{"compound": "ZrTa2W8", "space_group": "C2/m", "method": "PET-MAD-S 1.6 (machine-learned potential)", "G_VRH [GPa]": 93.40, "aggregate Young's modulus Y (VRH) [GPa]": 242.3, "polycrystalline Poisson's ratio ν (Hill average)": 0.297, "longitudinal wave speed cL in a polycrystal [km/s]": 4.317, "transverse wave speed cT in a polycrystalline solid [km/s]": 2.319, "Debye temperature from elastic constants [K]": 301.5}
{"compound": "Ga2ScYN4", "space_group": "I-4m2, No. 119", "method": "PET-MAD-S 1.6 (machine-learned potential)", "lowest ω_opt(Γ) (< 0 if imaginary) [1/cm]": -221.2}
{"compound": "HfK2Cs2Se4", "space_group": "C222, No. 21", "method": "HSE06", "theoretical band gap [eV]": 3.17}
{"compound": "C14H14N4Se4", "space_group": "P-1, No. 2", "method": "HISS", "theoretical lowest direct bandgap [eV]": 0.655}
{"compound": "Sn3Hf2S10", "space_group": "P-3m1, No. 164", "method": "MS-B86bl", "electron band mass [m0]": 0.56}
{"compound": "Ta3NbRu3Co", "space_group": "Amm2", "system": "+4.5% shear strain between [100] and [001]", "method": "r2SCAN", "average distance from each atom to its closest neighbor [angstrom]": 2.586, "shortest Ta nearest-neighbour distance [angstrom]": 2.495, "longest center-to-vertex distance in the Ta coordination polyhedron [angstrom]": 3.187}
{"compound": "AlAgMgSe3", "space_group": "Cc, No. 9", "method": "B1WC", "remark": "doubtful: it includes the strain energy of another functional's geometry", "total energy with respect to the Cm configuration with 71% unlike-atom pairs [meV/atom]": -9.866}
{"compound": "Ni8Pt3Fe", "space_group": "P2/m, No. 10", "method": "PET-OMat-S (machine-learned potential)", "formation energy [eV/atom]": -0.11}